Computed values

We ran r2SCAN+rVV10 on Ge/Pt(100) (single adatom) and found that its shortest adatom–Pt bond length at the global-minimum site is 2.44 angstrom, its zad − z_top(clean) at the lowest-energy site is 1.43 angstrom, its Bader charge in the most favourable adsorption site is 0.67 e and its unsigned Hirshfeld spin moment of the adatom in its ground-state adsorption site is 0.00 μB.